| compound | system | theory | remark | result |
|---|---|---|---|---|
| adsorbate-free Mo(110) | surface Mo atom (bonded to H and 10 Mo, and to C of the adsorbate; level with the adsorbate-free surface's top heavy atom; one of 2 alike) beside intact adsorbed (2,4-dimethylpentadienyl)(ethylcyclopentadienyl)ruthenium, coverage 0.89 per nm² | r2SCAN ΔSCF on r2SCAN+rVV10 geometries | its lab check passed, but had no case like this; partly dissociated, with a bond stretched by over 18% | Mo 3d5/2 BE (vs. EF, one-point calibration to experiment) 227.78 eV; Mo 3d5/2 core-level shift with respect to the substrate line -0.12 eV; initial-state Mo 3d5/2 chemical shift referenced to the substrate signal 0.00 eV; final-state component of the Mo 3d5/2 CLS (referenced to the substrate line) -0.12 eV |
| Mo(110)/monoclinic HfO2(010)/Mo(110) with an excess of 5.6 O atoms nm⁻² | Mo atom (bonded to 1 H at 1.81 Å and 10 Mo at 2.61 to 3.28 Å; bonded to the added H; in the electrode's outer plane) at interstitial H (1.6 Å into the monoclinic HfO2(010) from the electrode's outer plane) in a stack | LAK ΔSCF on r2SCAN geometries | atoms' shifts narrowly missed their lab check; one small model of the interface | Mo 3d5/2 core-electron binding energy (CEBE) from the Fermi level, with one-line calibration to experiment 227.90 eV; Mo 3d binding energy shift with respect to the average peak position within the electrode without the defect -0.29 eV |
| amorphous SiO2 with 4.1 OH per nm² | Mo atom (in Cl3Mo; bonded to 3 Cl, and to 2 O of the surface) of the adsorbed product of the step O-H* + O-MoCl4* → (O)2MoCl3* + HCl (earlier: MoCl5 binds at O-H and loses Cl as HCl), coverage 0.69 per nm² | r2SCAN ΔSCF on r2SCAN+rVV10 geometries | its lab check passed, but had no case like this; one small patch, and a learned potential made the glass; the surface is metastable, as it has a lower form; its calibration, in a metal, may not carry over; the product may have lower forms; less sure, as electrons probably drifted into a level that the hole pulls down; about the mean of a spin-split line; functionals disagree widely; less sure for a transition metal in a compound | EB(Mo 3d5/2) (adsorbate-free surface E_vac = 0, calibrated to one experimental line) 238.71 eV |
| amorphous SiO2 between Mo(110) electrodes with 1.8 more O per nm² | Mo atom (bonded to 1 C at 1.96 Å, 1 O at 2.22 Å and 6 Mo at 2.58 to 3.31 Å; bonded to the added C; in the electrode's outer plane) at interstitial C (0.3 Å outside the electrode's outer plane) in a stack | LAK ΔSCF on r2SCAN geometries | atoms' shifts narrowly missed their lab check; one small model of the interface; the stack has a lower, rebuilt form | Mo 3d5/2 core-electron binding energy (CEBE) from the Fermi level, with one-line calibration to experiment 228.14 eV; Mo 3d binding energy shift with respect to the average peak position within the electrode without the defect 0.02 eV |
| CoSi2(111) without adsorbates, its outer trilayer consisting of one Co plane between two Si planes | Mo atom (bonded to O and 4 Cl, and to Si and Co of the surface) of intact adsorbed MoOCl4, coverage 0.91 per nm² | PBEsol ΔSCF on r2SCAN+rVV10 geometries | its lab check passed, but had no case like this; partly dissociated, with a bond stretched by over 18%; its calibration, in a metal, may not carry over; at best metastable, as a reacted form is lower; about the mean of a spin-split line; less sure for a transition metal in a compound | Mo 3d5/2 BE (vs. EF, one-point calibration to experiment) 228.40 eV |
| adsorbate-free Rh(111) | Mo atom (bonded to 5 Cl, and to 3 Rh of the surface) of intact adsorbed MoCl5, coverage 1.01 per nm² | r2SCAN ΔSCF on r2SCAN+rVV10 geometries | its lab check passed, but had no case like this; includes a rearrangement of the slab; its calibration, in a metal, may not carry over; about the mean of a spin-split line; less sure for a transition metal in a compound | Mo 3d5/2 BE (vs. EF, one-point calibration to experiment) 228.77 eV |
| bare GaN(10-10) surface | Mo atom (bonded to 6 F, and to N of the surface) of intact adsorbed MoF6, coverage 1.01 per nm² | r2SCAN ΔSCF on r2SCAN+rVV10 geometries | its lab check passed, but had no case like this; its calibration, in a metal, may not carry over; less sure, as electrons probably drifted into a level that the hole pulls down; functionals disagree widely; less sure for a transition metal in a compound | EB(Mo 3d5/2) (adsorbate-free surface E_vac = 0, calibrated to one experimental line) 237.97 eV |
| hydroxyl-covered wurtzite-type ZnO(0001) bearing 5.6 bridge-bonded OH groups per square nanometer | Mo atom (bonded to 6 C) of intact adsorbed Mo(CO)6, coverage 0.92 per nm² | HSE06 ΔSCF on r2SCAN+rVV10 geometries | its lab check passed, but had no case like this; the slab has an unscreened polarization field; the slab's own field lowers the top's lines by roughly 0.2 eV against the substrate's; its calibration, in a metal, may not carry over; a bond of the surface opens; less sure for a transition metal in a compound | EB(Mo 3d5/2) (adsorbate-free surface E_vac = 0, calibrated to one experimental line) 231.08 eV |
| adsorbate-free Al(111) | Mo atom (bonded to 6 F) of intact adsorbed MoF6, coverage 0.91 per nm² | PBEsol ΔSCF on r2SCAN+rVV10 geometries | its lab check passed, but had no case like this; its calibration, in a metal, may not carry over; at best metastable, as a reacted form is lower; about the mean of a spin-split line; less sure for a transition metal in a compound | Mo 3d5/2 BE (vs. EF, one-point calibration to experiment) 229.34 eV |
| clean monoclinic HfO2(001) surface | Mo atom (in F4Mo; bonded to 4 F, and to 2 O of the surface) of reacted MoF6 (split into F4Mo (on Hf and O) and 2 × F (on Hf)), coverage 0.95 per nm² | r2SCAN ΔSCF on r2SCAN+rVV10 geometries | its lab check passed, but had no case like this; the surface is metastable, as it has a lower form; its calibration, in a metal, may not carry over; other products may be lower; less sure, as electrons probably drifted into a level that the hole pulls down; functionals disagree widely; less sure for a transition metal in a compound | EB(Mo 3d5/2) (adsorbate-free surface E_vac = 0, calibrated to one experimental line) 240.06 eV |